Computed values

amorphous InGaZnO4 of low density (5.53 g/cm³), O atom (bonded to 1 In and 2 Ga; 2.64 Å from the defect) at an O vacancy (charge 0; the missing O was bonded to 2 In and 1 Ga; nearest metals Ga at 1.8 Å, In at 1.8 Å, In at 2.7 Å, Ga at 2.9 Å and Zn at 3.3 Å) by LAK on r2SCAN geometries (remark: such values missed their lab check; a learned potential made the glass) => ¹⁷O quadrupole coupling constant (C_Q) 5.02 MHz